Simulation summary

[DFT-r2SCAN] nitrogen substituting for oxygen together with added hydrogen near the amorphous Al2O3/amorphous InGa3Zn2O8 interface, depth in a-InGa3Zn2O8 = 2.5 Å, relative to interface 1 (remark: one site in one model; includes a wider rearrangement of the stack; an unsure charge correction; the passivant doesn't stay bonded at the defect; not checked against measurements): binding energy (positive if bound) relative to interstitial H 5.5 Å into the amorphous InGa3Zn2O8 (Fermi level at the VBM of amorphous InGa3Zn2O8) = -0.16 eV, binding energy (positive if bound) relative to interstitial H 5.5 Å into the amorphous InGa3Zn2O8 (Fermi level at mid-gap of amorphous InGa3Zn2O8) = -0.16 eV